HSE gives the (110) surface of Rb3TiF7 [P4/mbm] (ending in half a plane of Rb2F2 over Rb, from the bulk band edges) a conduction band minimum below the vacuum level of 1.89 eV.

r²SCAN gives the (10-11) surface of Sr2NBr [R-3m] (ending in half a plane of Br over Sr, from the bulk band edges) a conduction band minimum below the vacuum level of 1.22 eV.

HSE gives a (111)-oriented surface of C7H9BrCuN [C2/c] (top layer H (out of CH2), then a half layer of H, HBr (out of H2Br), a half layer of C2H2, H (out of H2Br), a half layer of H, CH, 2 H, CH (out of CH2), C, 2 C, CuC, 3 H, C, N and CuCH2Br, from the bulk band edges) a conduction band minimum below the vacuum level of 2.23 eV.

r2SCAN+U gives a (20-1)-oriented surface of Sr2Co(BO3)2 [C2/m] (top layer O, then B, from the bulk band edges) a conduction band minimum below the vacuum level of 3.00 eV.